First-principles data

AlFeMn2Zr2 [Cmcm], (111)-oriented surface / r²SCAN / surface energy σ: 2.05 J/m2
S8Sc3Y4 [I4/mmm] / r²SCAN / shear modulus: 55 GPa / Young's modulus: 137 GPa
Sr3Ga3TaSi2O14 [P321] / HSE06 / formation enthalpy: -2.78 eV atom⁻¹
La6MoO12 [R-3] / derived from the study of a defect (r2SCAN, against HSE06's band edges), and from the study of self-trapping (r2SCAN, with the carrier's self-interaction removed) / energy cost of replacing a hole with a proton: -1.39 eV
CsGe2Ir4LaSi2 [P4/mmm] / r²SCAN / net spin moment: 0.00 μ_B/atom
Ag5O8V2 [P-4] / r²SCAN / formation enthalpy: -1.27 eV atom⁻¹
N17Sc15 [P4/nmm], (001)-oriented surface / r2SCAN+rVV10 / surface energy σ: 0.09 J/m2
Na4UO5 [I4/m] / r²SCAN / net spin moment: 0.00 μ_B/atom